Computed values

crystal, symmetry, system, functional, volume per atom [Å3/atom]
HgCdSe2, "P3m1, trigonal", under 2 GPa pressure, Stillinger-Weber (force field), 27